DFT results

Compound; System; Functional; Remark; Result
NH2/NH-terminated β-Si3N4(0001) (6.0 NH2/nm², 6.0 NH/nm²); "etch step (*N)2(*NH)Zr(NH2) + HF(g) → (*N)2(*NH)ZrF + NH3(g) (HF replacing NH2; Zr in place of the reacting Si atom; the site also has a dative bond to *NH), supercell cross-section 1.50 nm²"; RPBE//r²SCAN+rVV10; "r2SCAN+rVV10 missed its lab check on barriers; a barrierless path may exist; a higher saddle may lie on the way; the saddle covers only a later part of the step; the saddle covers only part of the step; the saddle may be that of another motion"; reverse barrier (from the adsorbed products) 0.27 eV
silicon (100)-(2×1) with a single chlorine on each dimer atom; "etch step Cl2(g) → Cl (near the surface, with no covalent bond to it) + Cl (on a further Si), with none of the surface's bonds parted (the first reaction of Cl2 near the Si-Ge back bond of (*Ge)SiCl3; once the site has reacted with 2 Cl2; Ge in place of three of the site's Si neighbours), 1.18 nm^2 surface supercell"; rev-vdW-DF2//r²SCAN+rVV10; "r2SCAN+rVV10 missed its lab check on barriers; a higher saddle may lie on the way; another bond may react more easily; includes the strain of a crowded layer; the product is barely a minimum"; reverse barrier -0.03 eV
chlorinated rutile TiO2(110) (2.6 terminal Cl/nm², 2.6 bridging Cl/nm²); etch step *TiCl2 + *O + HF(g) + H2O(g) → *TiCl2-F + *O-H + H2O(g) (HF splitting its H-F bond over TiCl2 and O, with H2O as the proton's relay), starting coordination of one Ti at the site: 4 O at 1.83, 1.84, 1.96, 2.01 Å + 2 Cl at 2.47, 2.50 Å, A_cell = 1.15 nm²; r²SCAN+rVV10; "not checked against measurements; a barrierless path may exist; a higher saddle may lie on the way; includes the strain of a crowded layer; other bonds change too; sensitive to the slab's thickness; the barrier may be largely the molecule's release from another site; the product isn't quite the equation's; the saddle covers only a later part of the step; the saddle covers only part of the step"; reverse barrier (from the adsorbed products) 0.23 eV
SiO2 on (001)-oriented Si; Si dangling bond (backed by three Si, a model of the Pb1 centre) near the interface, 0.6 Å into the Si from interface 2, total charge 0, reaction: Si-H + HF → Si-F + H2; HSE06; "one path at one site in one model; the products have a lower arrangement; not checked against measurements"; "reverse barrier 1.96 eV; reaction energy (final less initial state) -0.34 eV"
α-cristobalite SiO2(101) surface with a single-silanol density of 4.9 nm⁻²; reaction O-H* + SiMe3(NC4H8) → O-SiMe3* + pyrrolidine (first ligand exchange), periodic surface cell, 1.63 nm²; ωB97M-V//r²SCAN+rVV10; "r2SCAN+rVV10 missed its lab check on barriers; a higher saddle may lie on the way; a lower path may exist; the by-product is still bonded"; reverse barrier (from the adsorbed products) 0.01 eV
oxygen vacancy near the a-HfO2/a-SiO2 interface; 0.3 Å into the amorphous HfO2 from interface 1, total charge 0, reaction: the O vacancy + H2 → 2 H on its cations; r2SCAN; "one path at one site in one model; the H2 is bound to the site; not checked against measurements"; reverse barrier 1.37 eV
N vacancy near the interface of Si3N4 on polar GaN surfaces; 3.9 Å into the GaN from interface 1, the Ga face, (0001), of GaN against Si3N4, total charge +2, reaction: H in the N vacancy → the vacancy + H on a nearby anion; HISS; "one path at one site in one model; a higher saddle may be missing; the products have a lower arrangement; not checked against measurements"; reverse barrier 1.26 eV
4H-SiC(0001), with one H on each top Si atom; "etch step (*C)2SiF2 + HF(g) + H2O(g) → (*C)SiF3 + *CH + H2O(g) (HF breaking the Si-C back bond, with H2O as the proton's relay; once the site has reacted with 1 HF), 0.98 nm² cell"; RPBE//r²SCAN+rVV10; "r2SCAN+rVV10 missed its lab check on barriers; on the hexagonally stacked one of this polytype's two terraces; other bonds change too"; reverse barrier (from the adsorbed products) 3.17 eV
unsaturated bond on a Ge atom bonded to three other Ge atoms, close to the interface of Al2O3 on Ge(001); 0.6 Å into the Ge from interface 2, the lower (001) face of Ge against Al2O3, total charge +1, reaction: Ge-H + H on an anion → bare Ge + H2; HSE06; "one path at one site in one model; the end was held apart, and is no minimum; a doubtful saddle; no saddle lies above both ends; not checked against measurements"; reverse barrier 0.00 eV
H-covered AlN(0001) surface with (2×2) periodicity and N adatoms; "reaction SiH4(g) + H* → SiH3* + H2(g) (exchange with a surface group; the molecule's H atom bonds to the surface group's H atom, and the rest of the molecule stays on the surface) at a surface N adatom, periodic surface cell, 1.00 nm²"; ωB97M-V//r²SCAN+rVV10; "not checked against measurements; the product isn't quite the equation's"; reverse barrier (from the adsorbed products) 0.19 eV
O vacancy near the interface of HfO2/SiO2 on Si(001); 0.1 Å into the amorphous HfO2 from interface 2, the first interface of SiO2 with HfO2, total charge +1, reaction: H in the O vacancy → the vacancy + H on a nearby anion; HISS; "one path at one site in one model; the products have a lower arrangement; not checked against measurements"; "reverse barrier 0.61 eV; reaction energy (final less initial state) 1.47 eV"
a Ga dangling bond (backed by three N) near the interface of SiO2 on the polar faces of Al0.25Ga0.75N; 0.6 Å into the Al0.25Ga0.75N from interface 1, the metal face, (0001), of Al0.25Ga0.75N against SiO2, total charge +1, reaction: Ga-H + H on an anion → bare Ga + H2; HISS; "one path at one site in one model; not checked against measurements"; reverse barrier 0.16 eV
Si dangling bond back-bonded to three O atoms near the interface of SiO2 on Si0.5Ge0.5(001) strained to Si; 3.6 Å into the amorphous SiO2 from interface 2, total charge 0, reaction: Si• + H2O → Si-OH + H; RPBE; "one path at one site in one model; an end point may not be fully relaxed; not checked against measurements"; reverse barrier 0.63 eV
a regular O atom near the interface of amorphous HfO2 on amorphous In3GaZn2O8; 1.7 Å into the amorphous In3GaZn2O8 from interface 1, total charge +1, reaction: O-H → H on another O, sought towards the channel's middle; HISS; "one path at one site in one model; the products have a lower arrangement; not checked against measurements"; "reverse barrier 0.53 eV; reaction energy (final less initial state) 0.26 eV"
germanium (100) surface in the 2×1 reconstruction with one hydrogen atom at each end of every dimer; "etch step (*Ge)GeF3 + HF(g) → *GeH + GeF4(g) (HF breaking the last Ge-Ge back bond; once the site has reacted with 2 HF), supercell cross-section 1.28 nm²"; r²SCAN+rVV10; "this method missed its lab check on barriers; a lower path may exist; may include the relief of strain in an etched pit"; reverse barrier (from the adsorbed products) 1.19 eV
oxygen vacancy near the a-SiO2/a-InGaZnO4 interface; 2.2 Å into the amorphous InGaZnO4 from interface 2, total charge +1, reaction: H in the O vacancy → the vacancy + H on a nearby anion; HISS; "one path at one site in one model; the products have a lower arrangement; not checked against measurements"; "reverse barrier 1.26 eV; reaction energy (final less initial state) 0.25 eV"
undercoordinated In with one dangling bond, two bonds to As and one to O near the interface of Al2O3-capped, In-terminated InAs(001); 0.7 Å into the InAs from interface 2, the lower cation-terminated (001) face of InAs against Al2O3, total charge 0, reaction: In• + H2 → In-H + H; r2SCAN; "one path at one site in one model; the released atom ends up bonded, not free; not checked against measurements"; reverse barrier 0.09 eV
a regular Zn-O bond near the interface of amorphous Al2O3 on amorphous In3GaZn2O8; 0.6 Å into the amorphous In3GaZn2O8 from interface 2, total charge 0, reaction: Zn-O + H2 → Zn-H + H-O; r²SCAN+rVV10; "one path at one site in one model; may include a change elsewhere in the stack; not checked against measurements"; reverse barrier 1.02 eV
oxygen vacancy near the a-Al2O3/a-InGaZn4O7 interface; 2.6 Å into the amorphous InGaZn4O7 from interface 2, total charge 0, reaction: the O vacancy + H2 → 2 H on its cations; RPBE; "one path at one site in one model; not checked against measurements"; reverse barrier 1.09 eV
Ge dangling-bond defect (three Si nearest neighbors) near the interface of SiO2 with (001)-oriented relaxed Si0.75Ge0.25; 0.5 Å into the Si0.75Ge0.25 from interface 2, total charge 0, reaction: Ge• + H2 → Ge-H + H; RPBE; "one path at one site in one model; the released atom ends up bonded, not free; the same calculation in HSE06 missed its lab check"; reverse barrier 0.74 eV
otherwise H-passivated Si(001)-2×1 surface; "reaction SiH2CH3* + H* → SiH2* + CH4(g) (elimination from an adsorbed fragment; the group's CH3 leaves with the other site's H) at the two atoms of one dimer (Ge-SiH2CH3 and Ge-H), periodic surface cell, 2.36 nm²"; ωB97M-V//r²SCAN+rVV10 with a CCSD(T) cluster correction; "not checked against measurements; the path's product lies well above the lowest"; reverse barrier (from the adsorbed products) 0.97 eV
regular Ga-O bond near the a-HfO2/a-InGa3Zn2O8 interface; 1.6 Å into the amorphous InGa3Zn2O8 from interface 2, total charge 0, reaction: among the atoms of Ga-O + H2, a step that breaks Ga-O, In-O, In-O, Hf-O, Hf-H and H-H and forms In-H, O-Hf and O-H; HSE06; "one path at one site in one model; a more direct path may be much lower; the products have a lower arrangement; not checked against measurements"; reverse barrier 0.24 eV
Si dangling bond backed by two Si and one Ge near the interface of the HfO2/SiO2 stack on Si0.5Ge0.5(001) strained to Si; 0.6 Å into the Si0.5Ge0.5 from interface 4, the lower (001) face of Si0.5Ge0.5 against SiO2, total charge 0, reaction: Si• + H2 → Si-H + H; r²SCAN+rVV10; "one path at one site in one model; the released atom ends up bonded, not free; the products have a lower arrangement; the same calculation in HSE06 missed its lab check"; "reverse barrier 0.76 eV; reaction energy (final less initial state) 0.23 eV"
Re(0001) with 3.8 F per nm² on its terrace; etch step *ReF5 + *F → ReF6(g) (the Re is an adatom, and takes F from the terrace), 1.05 nm² cell; r²SCAN+rVV10; "not checked against measurements; a higher saddle may lie on the way; the product is barely a minimum"; reverse barrier (from the adsorbed products) 0.02 eV
Si4O5N2 on (001)-oriented Si; Si dangling bond (backed by three Si, a model of the Pb1 centre) near the interface, 1.0 Å into the Si from interface 2, total charge 0, reaction: Si-H → bare Si + H in a nearby bond; r2SCAN; "one path at one site in one model; the products have a lower arrangement; the same calculation in HSE06 missed its lab check"; "reverse barrier 0.34 eV; reaction energy (final less initial state) 2.08 eV"
clean (0001) surface of Ru; reaction Ta(NMe2)5 → Ta(NMe2)4* + NMe2* (dissociative adsorption), periodic surface cell, 1.01 nm²; r²SCAN+rVV10; "this method missed its lab check on barriers; crowded by its periodic images; other bonds change too"; reverse barrier 0.58 eV
oxygen vacancy near the a-Al2O3/a-InGaZnO4 interface; 5.1 Å into the amorphous Al2O3 from interface 2, total charge +2, reaction: H in the O vacancy + H on a nearby anion → the vacancy + H2; HISS; "one path at one site in one model; the products have a lower arrangement; not checked against measurements"; "reverse barrier 0.14 eV; reaction energy (final less initial state) 1.01 eV"
regular O site near the interface between amorphous InGa3Zn2O8 and amorphous Al2O3 on top of it; 0.7 Å into the amorphous Al2O3 from interface 1, total charge +1, reaction: O-H → H on another O, sought towards the channel's middle; HSE06; "one path at one site in one model; not checked against measurements"; reverse barrier 1.61 eV
near-interface Ge dangling bond with three O back-bonds at GeO2/Ge(001); 3.7 Å into the amorphous GeO2 from interface 2, total charge 0, reaction: Ge-H + H2O → Ge-OH + H2; r²SCAN+rVV10; "one path at one site in one model; the products have a lower arrangement; not checked against measurements"; "reverse barrier 1.61 eV; reaction energy (final less initial state) 0.56 eV"
O vacancy near the interface of Hf0.5Zr0.5O2/SiO2 on Si(001); 4.6 Å into the amorphous Hf0.5Zr0.5O2 from interface 2, the first interface of SiO2 with Hf0.5Zr0.5O2, total charge +1, reaction: H in the O vacancy → the vacancy + H on a nearby anion; HISS; "one path at one site in one model; an end point may not be fully relaxed; more than one step, with one saddle converged; the end differs between HSE06 and r2SCAN; not checked against measurements"; reverse barrier 0.73 eV
oxygen vacancy near the a-HfO2/a-InGaZnO4 interface; 0.7 Å into the amorphous HfO2 from interface 2, total charge 0, reaction: the O vacancy + H2 → 2 H on its cations; HISS; "one path at one site in one model; not checked against measurements"; reverse barrier 1.62 eV
hydroxylated monoclinic-phase HfO2 (-111), OH site density 2.3 per nm² terminal plus 2.3 per nm² bridging; reaction O-H* + HfCp(NMe2)3 → O-Hf(C5H5)(NMe2)2* + HNMe2 (first ligand exchange), periodic surface cell, 1.31 nm²; RPBE//r²SCAN+rVV10; "r2SCAN+rVV10 missed its lab check on barriers; a barrierless path may exist; a higher saddle may lie on the way; a lower path may exist; other bonds change too"; reverse barrier (from the adsorbed products) 1.17 eV